Computed values

[PBE+D3(BJ)] AuGaS2 in P3m1, cell parameters taken from InGaS2: theoretical band gap = 0.00 eV
[DFT (PBEsol)] CrTiCN in R3m, biaxial ε∥ = -1%, (0001) plane (remark: not the ground state): theoretical band gap = 0.00 eV
[PET-MAD-S 1.6 (machine-learned potential)] PbNbCSn in P3m1, at p = 1 GPa: volume = 20.8 Å³/atom
[PET-OMat-S (machine-learned potential)] InAlO3 in P63/mmc (remark: without LO-TO splitting): highest zone-center phonon frequency = 743 cm-1
[PBE+SOC] YGa2Al3N6 in P3m1: hole mass (harmonic mean over directions) = 0.867 m_e
[PBE+D3(BJ)] AlB5N6 in P-6m2: volume = 9.9 Å³/atom
[r2SCAN meta-GGA] ZrPtGe in F-43m: theoretical band gap = 1.36 eV
[LAK] Ge2Si3 in R-3m, biaxial ε∥ = +4.5%, (11-20) plane: energy relative to the unstrained cell = 51.13 meV/atom, mean in-plane stress, positive in tension = 7.758 GPa
[r2SCAN meta-GGA] orthorhombic ZnSnN2 in Pna21: volume = 13.5 Å³/atom
[GFN1-xTB (tight binding)] zincblende germanium carbide in F-43m, biaxial ε∥ = +1%, (001) plane: mean electron effective mass = 0.34 m_e
[GLLB-SC] HfZrS3Se in P3m1: mean electron effective mass = 0.57 m_e
[DFT-LDA] In2ClI in Amm2, +1.5% [010] uniaxial strain: hole mass (harmonic mean over directions) = 0.226 m_e, energy relative to the unstrained cell = 0.340 meV/atom, uniaxial stress, positive in tension = 0.239 GPa